* FeCo2 (R3m), +1.5% biaxial strain in the (10-10) plane: SevenNet-l3i5 (machine-learned potential) energy relative to the unstrained structure 5.214 meV atom⁻¹, half-trace of the in-plane stress tensor (compression negative) 4.616 GPa
* AlB2-type VB2, under biaxial strain of -3% in the (0001) plane: MACE-MPA-0 (machine-learned potential) energy relative to the unstrained structure 33.73 meV atom⁻¹, half-trace of the in-plane stress tensor (compression negative) -24.29 GPa
* ZrSi2O6 (C2), +2.4% uniaxial strain along [010]: PET-MAD-S 1.6 (machine-learned potential) energy relative to the unstrained structure 1.355 meV atom⁻¹, tension-positive uniaxial stress 1.174 GPa
* Ti3ZrSi4 (#6), under biaxial strain of +3.6% in the (001) plane: PET-OMAD-S (machine-learned potential) energy relative to the unstrained structure 30.96 meV atom⁻¹, half-trace of the in-plane stress tensor (compression negative) 8.626 GPa
* trigonal Se, under biaxial strain of -1.6% in the (10-10) plane: r²SCAN+D4 energy relative to the unstrained structure 2.005 meV atom⁻¹, half-trace of the in-plane stress tensor (compression negative) -0.709 GPa
* Al2ScInO6 (#14), under biaxial strain of -0.5% in the (001) plane: r2SCAN energy relative to the unstrained structure 0.506 meV atom⁻¹, half-trace of the in-plane stress tensor (compression negative) -1.512 GPa
* Ga2O3 (#148), +1.2% [0001] uniaxial strain: GFN1-xTB (tight binding) energy relative to the unstrained structure 0.699 meV atom⁻¹, tension-positive uniaxial stress 1.736 GPa
* Sn2SiGeO8 (#71), under biaxial strain of -2.25% in the (001) plane: PET-MAD-S 1.6 (machine-learned potential) energy relative to the unstrained structure 25.03 meV atom⁻¹, half-trace of the in-plane stress tensor (compression negative) -18.21 GPa
* Al3Ni2Co (#123), +2% (001) biaxial strain, out-of-plane dimension fixed: EAM (force field) energy relative to the unstrained structure 9.736 meV atom⁻¹, half-trace of the in-plane stress tensor (compression negative) 6.546 GPa
* IrTaS4 (#31), under biaxial strain of +0.8% in the (001) plane: PET-MAD-S 1.6+D3(BJ) (machine-learned potential) energy relative to the unstrained structure 1.568 meV atom⁻¹, half-trace of the in-plane stress tensor (compression negative) 1.627 GPa
* Ga3AlB4N4P4 (#187), +3% (0001) biaxial strain, out-of-plane dimension fixed: PBE+D3(BJ) energy relative to the unstrained structure 43.48 meV atom⁻¹, half-trace of the in-plane stress tensor (compression negative) 14.79 GPa
* CoIrRuTa (#47), +3.6% [010] uniaxial strain, lateral dimensions fixed: PET-OMat-S (machine-learned potential) energy relative to the unstrained structure 19.72 meV atom⁻¹, tension-positive uniaxial stress 12.10 GPa
* HfSiO4 (#216), -3.6% [111] uniaxial strain, lateral dimensions fixed: PBEsol energy relative to the unstrained structure 14.51 meV atom⁻¹, tension-positive uniaxial stress -5.341 GPa
* Li2AgSb (Cmcm), +1.6% biaxial strain in the (001) plane: PBE energy relative to the unstrained structure 1.716 meV atom⁻¹, half-trace of the in-plane stress tensor (compression negative) 0.887 GPa
* HfZrS2Se2 (P-3m1), +2% biaxial strain in the (0001) plane: PET-OMAD-S+D3(BJ) (machine-learned potential) energy relative to the unstrained structure 7.016 meV atom⁻¹, half-trace of the in-plane stress tensor (compression negative) 2.577 GPa
* NiPt3Si4 (#26), under biaxial strain of -0.75% in the (001) plane: SevenNet-l3i5 (machine-learned potential) energy relative to the unstrained structure 0.998 meV atom⁻¹, half-trace of the in-plane stress tensor (compression negative) -1.454 GPa
* WS2, sheet, -1% biaxial strain in its plane: WC energy relative to the unstrained structure 3.428 meV atom⁻¹, average in-plane stress σ2D (+ tensile, − compressive) -1.911 N/m
* R-Nb2O5, -1% [100] uniaxial strain: PET-OMat-S (machine-learned potential) energy relative to the unstrained structure 0.724 meV atom⁻¹, tension-positive uniaxial stress -1.603 GPa
* HfNiSi (F-43m), -2.25% biaxial strain in the (001) plane, other dimensions held: PBE energy relative to the unstrained structure 20.21 meV atom⁻¹, half-trace of the in-plane stress tensor (compression negative) -9.278 GPa
* Lu2ScInN4 (I-4m2), -0.75% biaxial strain in the (110) plane: MACE-MPA-0 (machine-learned potential) energy relative to the unstrained structure 1.976 meV atom⁻¹, half-trace of the in-plane stress tensor (compression negative) -3.373 GPa
* CdMgS2 (#156), -3% [11-20] uniaxial strain: PBEsol energy relative to the unstrained structure 3.549 meV atom⁻¹, tension-positive uniaxial stress -1.549 GPa
* TiVO4 (Pnc2), -1.2% biaxial strain in the (100) plane: MACE-MPA-0 (machine-learned potential) energy relative to the unstrained structure 2.880 meV atom⁻¹, half-trace of the in-plane stress tensor (compression negative) -3.743 GPa
* BaSrTi2O6 (Amm2), +3% biaxial strain in the (001) plane: LDA energy relative to the unstrained structure 24.54 meV atom⁻¹, half-trace of the in-plane stress tensor (compression negative) 10.46 GPa
* Mg4STe3 (#115), under biaxial strain of +0.75% in the (001) plane: optB88-vdW energy relative to the unstrained structure 0.443 meV atom⁻¹, half-trace of the in-plane stress tensor (compression negative) 0.282 GPa